[LAK] InGa3Te4 (P3m1) (remark: doubtful: it includes the strain energy of another functional's geometry): formation energy from the elements = -0.43 eV/atom
[PBE+U] TaMn₃RbO₉ (P6̄c2): formation energy from the elements = -2.06 eV/atom
[GGA-PBEsol] V₃HfO₈ (Cm): formation energy from the elements = -2.69 eV/atom
[GGA-PBE] AlCoPt (P3m1): formation energy from the elements = -0.30 eV/atom